RPBE gives vacancy-trapped hydrogen in Co (Fm-3m) (FM) (remark: not checked against measurements) a base-10 logarithm of the number of vacancies per host atom needed to bind half of the hydrogen atoms at 100 °C of -4.4, a base-10 logarithm of the number of vacancies per host atom needed to bind half of the hydrogen atoms at 400 °C of -2.9 and a base-10 logarithm of the number of vacancies per host atom needed to bind half of the hydrogen atoms at 800 °C of -2.2.

RPBE on rescaled r2SCAN geometries predicts that H trapped at a vacancy of Si in RhSi (Pnma) (remark: not checked against measurements) has a base-10 logarithm of the number of vacancies per host atom needed to bind half of the hydrogen atoms at 100 °C of -13.9, a base-10 logarithm of the number of vacancies per host atom needed to bind half of the hydrogen atoms at 400 °C of -7.8 and a base-10 logarithm of the number of vacancies per host atom needed to bind half of the hydrogen atoms at 800 °C of -4.9.